Computed values

Within PET-OMat-S (machine-learned potential), neutral Al_Sb (site 2 of 4) in AlIn2AsSb2 [P3m1] (36-atom cell, from the pure elements) is found to have a defect formation energy of 1.37 eV.
Within rev-vdW-DF2, a neutral P vacancy (site 2 of 2) in Ta5As2P3 [P-6m2] (30-atom cell) is found to have a density of states N(E) averaged over approximately EF ± 0.4 eV of 0.312 states/eV per atom.
Zn substituting for Fe in ε-FeSi [P213] (1 in 16) was studied in DFT-r2SCAN (remark: doubtful: the moment doesn't fit the electron count, so bands are partly filled on this k-mesh), where its computed HOMO-LUMO gap equals 0.000 eV.
YMnFeGe2 [I-4m2] was studied in MS-B86bl, where its density of states N(E) averaged over approximately EF ± 0.2 eV equals 0.663 states/eV per atom, its DOS spin polarization near EF equals 31.70 % and its largest local magnetic moment (spin contribution) equals 3.199 μ_B.
Within r2SCAN+rVV10, V substituting for Cr (site 1 of 2) in Cr3Mn3O8 [C2/m] (1 in 6) (remark: not the ground state) is found to have a computed largest gap near EF of 0.254 eV and a computed HOMO-LUMO gap of 0.254 eV.
Cd substituting for Si in Y5Si3 [P63/mcm] (1 in 18) was studied in r2SCAN+SOC, where its energy of substitution equals 1.83 eV.
Sb_Pt (site 1 of 2) in Pt3TiTe8 [P-3m1] (1 in 12) was studied in r2SCAN+D3(BJ), where its density of states N(E) averaged over approximately EF ± 0.4 eV equals 0.433 states/eV per atom.
an InCu2Au3(010) slab [Cmmm] (6.5 Å film) was studied in MACE-MPA-0 (machine-learned potential), where its γ_surf equals 0.61 J/m^2.
Within DFT-HSE06, CdPb2O2BrCl [P-1] is found to have a computed bandgap energy of 3.21 eV.
dipalladium silicide [P4/nmm] was studied in SevenNet-l3i5 (machine-learned potential) (remark: without LO-TO splitting), where its highest-frequency Γ mode without LO–TO splitting equals 432 cm-1.
Within DFT-PBEsol, neutral Sb_i in uranium diantimonide [P4/nmm] (24-atom cell) is found to have a density of states N(E) averaged over approximately EF ± 0.4 eV of 2.101 states/eV per atom, a DOS spin polarization near EF of -0.40 %, a net spin magnetic moment per cell of 0.555 μ_B and a largest local magnetic moment (spin contribution) of 1.874 μ_B.
Within DFT-PBEsol, Ru4Mn2SbAs [P4/mmm] is found to have a density of 10.60 g cm⁻³, a ⟨dNN⟩ of 2.602 angstrom, an avg. distance from Sb to its 8 NNs of 2.672 angstrom and an avg. distance from As to its 8 NNs of 2.579 angstrom.
Within SOGGA, neutral Pt_Ni (site 2 of 3) in Ni3PtRu3Ge4 [P3m1] (33-atom cell) is found to have a density of states N(E) averaged over approximately EF ± 0.4 eV of 0.717 states/eV per atom.
Within DFT-r2SCAN, Ga3Ni2Mn [P4/mmm] is found to have a net magnetization of 0.54 μB per atom.
Mg_Ag in Cu8Ag [I4/mmm] (1 in 5) was studied in DFT-PBEsol, where its density of states N(E) averaged over approximately EF ± 0.4 eV equals 0.293 states/eV per atom.
NbMg4SbAs6 [Cm] was studied in LAK (remark: doubtful: it includes the strain energy of another functional's geometry), where its heat of formation equals -0.35 eV/atom.
Within DFT-PBEsol, BaMg2P2O8 [R-3] is found to have a compression modulus of 73 GPa.
Within DFT-PBEsol, an In2Cu2Sb(110) slab [C2/m] (10.5 Å film) is found to have a density of states N(E) averaged over approximately EF ± 0.2 eV of 0.326 states/eV per atom.
RhTiAs [P-62m] was studied in DFT-PBEsol, where its frequency of the lowest Γ-point optical mode (negative values denote imaginary frequencies) equals 79.08 cm-1.
HgPbSn4Se6 [C2/m] was studied in BEEF-vdW (remark: doubtful: it includes the strain energy of another functional's geometry), where its heat of formation equals -0.37 eV/atom.
Within DFT-r2SCAN, a Zn3AuSr(100) slab [I4mm] (6.4 Å film) (remark: doubtful) is found to have a density of states N(E) averaged over approximately EF ± 0.2 eV of 0.500 states/eV per atom.
Within OFR2, Pb substituting for Sn in ZrNbSn [I4/mmm] (1 in 10) is found to have a density of states N(E) averaged over approximately EF ± 0.4 eV of 0.608 states/eV per atom.
Cd substituting for Si in Zr2Si [I4/mcm] (12.5% Cd) was studied in SCAN+rVV10, where its density of states N(E) averaged over approximately EF ± 0.4 eV equals 0.663 states/eV per atom.
FeTa5 [P4/mmm] was studied in DFT-HSE06, where its density of states N(E) averaged over approximately EF ± 0.2 eV equals 0.735 states/eV per atom, its DOS spin polarization near EF equals 5.59 % and its largest local magnetic moment (spin contribution) equals 2.382 μ_B.